Computed values

HSE06 at r2SCAN's lattice run on diamond cubic silicon in No. 227, substitutional nitrogen complexed with substitutional nitrogen, D3d-symmetric defect, q = 0 finished: average N–Si bond length (3 bonds) for the second of the defect's two N atoms (64-site supercell, single k-point) = 1.835 Å, average distance between one of the two defect N atoms and 3 neighboring Si atoms (64-site supercell, single k-point) = 1.835 Å